DFT results

- BiTe [P4/mmm]: LDA (remark: doubtful: it includes the strain energy of another functional's geometry) energy relative to the rocksalt structure -0.63 meV/atom